Simulation summary

formula; system; theory; remark; total energy relative to the wurtzite structure [meV per formula unit]
layered h-Al0.67Sc0.33N (constrained flat) doped with 4.17 cat.% Be and with O on 4.17% of the anion sites; 0 GPa, Al30Sc16Be2N46O2 quasirandom supercell, single configuration; r²SCAN+rVV10; not checked against measurements; 89.1
rock salt GaN with Mg on 12.5% of the cation sites and Ti on 12.5% of the cation sites; stress-free, one quasi-random Ga36Mg6Ti6N48 cell; r²SCAN+rVV10; this method missed its lab check; 529.8
layered hexagonal Ga0.75Sc0.25N doped with 12.5 cat% Lu, held flat; 0 GPa, Ga30Sc12Lu6N48 quasirandom supercell, single configuration; PBEsol; not checked against measurements; 161.3
rock salt AlN with Mg on 12.5% of the cation sites and Zr on 12.5% of the cation sites; stress-free, one quasi-random Al36Mg6Zr6N48 cell; r2SCAN; the same calculation in r2SCAN+rVV10 missed its lab check; 214.6